DFT results

wurtz-stannite Cu2CdSiS4, Ta at the Cd position, 1 out of 4 / WC / total spin magnetic moment of the cell: 1 μB / highest spin moment of any atom: 0.572 μB
(1 1 0)-oriented CaSc4Ga5 surface in P4/mmm, tetragonal, 4.8 Å thick / DFT (PBEsol) / electronic density of states near the Fermi level (within about 0.2 eV): 0.668 states/eV per atom